DFT results

Mn at the Ga position adjacent to Al at the Ga position in gallium nitride (charge 0, spin 2, about Cs symmetry, nucleus: Ga with 4 N at 1.94 to 1.95 Å, 3.2 Å from the atom with the most spin, mean of 2 alike) was studied in r2SCAN on HSE06 geometries (remark: the sign means little, as η is near 1), where its ⁶⁹Ga quadrupole coupling constant equals -3.10 MHz. Within PBEsol on HSE06 geometries, Br at the O position in monoclinic gallium oxide (charge +2, spin 1/2, on the O site with 3 Ga at a mean 1.91 Å, about C1 symmetry, nucleus: Ga with 5 O at 1.90 to 2.05 Å and 1 Br at 2.64 Å, 4.91 Å from the atom with the most spin) (remark: this charge is never the stable one) is found to have a ⁶⁹Ga quadrupole coupling constant of 14.9 MHz and a spin-up minus spin-down electron count in the atom's Voronoi cell of 0.012 electrons. Within PBEsol on HSE06 geometries, Ga at the Al position adjacent to C at the O position in alpha-alumina in R-3c, #167 (charge -1, spin 1/2, about C1 symmetry, nucleus: Ga with 1 C at 1.86 Å and 5 O at 1.92 to 2.20 Å, part of the defect, 1.86 Å from the atom with the most spin) is found to have a ⁶⁹Ga quadrupole coupling constant of -54.7 MHz and a spin-up minus spin-down electron count in the atom's Voronoi cell of 0.016 electrons. Ga on Zr's site in monoclinic ZrO2 in P21/c (charge +1, spin 1, about C1 symmetry, nucleus: Ga with 5 O at 1.89 to 2.13 Å, part of the defect, 2.13 Å from the atom with the most spin) was studied in HSE06 hybrid DFT (remark: a lower, rearranged state exists), where its ⁶⁹Ga quadrupole coupling constant equals 24.9 MHz, its asymmetry parameter of the electric-field-gradient (EFG) tensor equals 0.84, its spin-up minus spin-down electron count in the atom's Voronoi cell equals -0.010 electrons, its PAW-sphere s spin population of the atom equals -0.006 electrons, its atomic p spin population ρ_p (PAW sphere) equals -0.009 electrons and its atomic d spin population ρ_d (PAW sphere) equals 0.001 electrons.